{"formula": "SnPbO2", "case": "sheet", "xc": "GGA-PBE", "valence band maximum below the vacuum level [eV]": 4.7}
{"formula": "YNi2B2C", "sg": "I4/mmm", "case": "(100) surface, 3.5 Å film", "xc": "GGA-PBE", "work function φ [eV]": 4.3}
{"formula": "In", "sg": "I4/mmm", "case": "(100) surface, 5.0 Å film", "xc": "rev-vdW-DF2", "remark": "doubtful", "average DOS within approximately ±0.2 eV of the Fermi level [states/eV per atom]": 0.602}
{"formula": "Li2Mg3As2Se", "sg": "P4/mmm, #123", "case": "neutral V_Mg (6-fold site), 32-atom cell, from the pure elements", "xc": "PET-MAD-S 1.6 (machine-learned potential)", "energy of formation [eV]": 2.4}
{"formula": "A15 Mo3Os", "sg": "Pm-3n", "case": "neutral Os vacancy, 32-atom cell, Mo-rich", "xc": "GGA-PBEsol", "energy of formation [eV]": 3.3}
{"formula": "Cd2STe", "sg": "R3m, #160", "xc": "GGA-PBE", "heat of formation [eV/atom]": -0.5}
{"formula": "MoOS(100) slab", "sg": "Cmmm, #65", "case": "10.4 Å film", "xc": "GGA-PBE", "work function φ [eV]": 5.0}
{"formula": "Ta3NbS7Se", "sg": "P3m1, #156", "xc": "PBE+D3(BJ)", "remark": "doubtful", "average DOS within approximately ±0.4 eV of the Fermi level [states/eV per atom]": 0.649}
{"formula": "bismuth telluride (Bi2Te3)", "sg": "R-3m, #166", "case": "free-standing 2D crystal, 3 layers", "xc": "PBE+D3(BJ)", "cleavage energy [J m⁻²]": 0.5}
{"formula": "GeSi2C2Sn", "sg": "I-4m2, #119", "case": "neutral V_Sn, 30-atom cell", "xc": "r2SCAN meta-GGA", "average DOS within approximately ±0.4 eV of the Fermi level [states/eV per atom]": 0.206}
{"formula": "SnGe7", "sg": "Amm2", "case": "Sb substituting for Sn, 1 in 4", "xc": "GGA-PBE", "substitution energy E_sub [eV]": 0.3}
{"formula": "rocksalt aluminum nitride(110) slab", "case": "4.3 Å film", "xc": "GGA-PBE", "specific surface energy [J m⁻²]": 3.4}
{"formula": "TaRuSb", "sg": "F-43m, #216", "case": "Ir_Ru, 1 in 8", "xc": "GGA-PBEsol", "a-axis length [Å]": 6.130, "mean dopant–neighbour distance over the 8 closest atoms [Å]": 2.677, "ΔV/V (per-atom volumes) [%]": 0.335}
{"formula": "Zr2AlN MAX phase", "case": "O_N, 25% O", "xc": "DFT-LDA", "average DOS within approximately ±0.4 eV of the Fermi level [states/eV per atom]": 0.428}
{"formula": "ScInN2", "sg": "Pmmn", "case": "(010) surface, 6.8 Å film", "xc": "PET-MAD-S 1.6 (machine-learned potential)", "specific surface energy [J m⁻²]": 1.1}
{"formula": "ScInGe2O7", "sg": "C2, #5", "xc": "r2SCAN meta-GGA", "remark": "doubtful: it includes the strain energy of another functional's geometry", "heat of formation [eV/atom]": -2.3}
{"formula": "MoSi2-type FeAl2", "sg": "I4/mmm", "case": "(100) surface, 4.5 Å film", "xc": "DFT-LDA", "remark": "doubtful", "work function φ [eV]": 4.2}
{"formula": "MgGeO3", "sg": "C2/m", "xc": "GGA-PBE", "average ε∞": 3.403, "polarization-averaged long-wavelength refractive index": 1.845, "observed": "MgGeO3 (phase not stated): refractive index = 1.755 (at 589 nm, middle principal value)"}
{"formula": "TiSnO4(100) slab", "sg": "I-4m2, #119", "case": "5.7 Å film", "xc": "GGA-PBE", "remark": "doubtful: it includes the strain energy of another functional's geometry", "specific surface energy [J m⁻²]": 0.7}
{"formula": "In2SiGeO7", "sg": "Imma, #74", "xc": "SevenNet-0+D3(BJ) (machine-learned potential)", "mean atomic volume [Å^3/atom]": 10}
{"formula": "Ir2Co3(001) slab", "sg": "Immm, #71", "case": "12.9 Å film", "xc": "GGA-PBE", "work function φ [eV]": 4.9}
{"formula": "2H-WTe2", "sg": "P63/mmc", "xc": "rev-vdW-DF2", "mean atomic volume [Å^3/atom]": 26}
{"formula": "RbBe2BO3F2", "sg": "R32, #155", "xc": "r2SCAN meta-GGA", "a-axis length [Å]": 4.442, "lattice parameter c [Å]": 19.74, "observed": "a = 4.434, c = 19.758 Å (R32, single crystal, X-ray diffraction)"}
{"formula": "cobalt(II) oxide (CoO)", "case": "film with its surfaces parallel to the (001) planes, about 12 Å thick, with Mn for the outermost Co", "xc": "GGA-PBEsol", "remark": "doubtful", "spin polarization near the Fermi level [%]": -70.90}
{"formula": "MgHfSi2O7", "sg": "C2", "case": "Ga substituting for Si, 1 in 6", "xc": "GGA-PBE", "a-axis length [Å]": 6.594, "lattice parameter b [Å]": 8.553, "lattice parameter c [Å]": 4.806, "mean dopant–neighbour distance over the 4 closest atoms [Å]": 1.864, "ΔV/V (per-atom volumes) [%]": 1.774}
{"formula": "Cs2GeCl6", "case": "(111) film, about 11 Å thick, with Ag for the outermost Cs", "xc": "GGA-PBE", "valence band maximum below the vacuum level [eV]": 7.3}
{"formula": "ScAlN2", "sg": "Pmmn", "case": "(010) surface, 8.7 Å film", "xc": "GGA-PBE", "remark": "doubtful: it includes the strain energy of another functional's geometry", "specific surface energy [J m⁻²]": 0.9}
{"formula": "SnGeS4", "sg": "P2/m, #10", "case": "free-standing 2D crystal, 3 layers", "xc": "r2SCAN+rVV10", "calculated Eg^dir [eV]": 1.362}
{"formula": "KLiBiNbO6", "sg": "R3, #146", "xc": "MACE-MPA-0 (machine-learned potential)", "mean atomic volume [Å^3/atom]": 14}
{"formula": "Mg2CdZnTe4", "sg": "P3m1", "case": "neutral Zn vacancy, 32-atom cell", "xc": "WC", "net spin magnetization integrated over the cell [Bohr magnetons]": 0.000, "largest local magnetic moment (spin contribution) [Bohr magnetons]": 0.000}
{"formula": "Ta2CAl(11-20) slab", "sg": "R-3m, #166", "case": "6.2 Å film", "xc": "GGA-PBE", "remark": "doubtful: it includes the strain energy of another functional's geometry", "specific surface energy [J m⁻²]": 2.6}
{"formula": "CuAl2-type Ta2Ni", "sg": "I4/mcm", "xc": "r2SCAN meta-GGA", "average DOS within approximately ±0.2 eV of the Fermi level [states/eV per atom]": 0.884}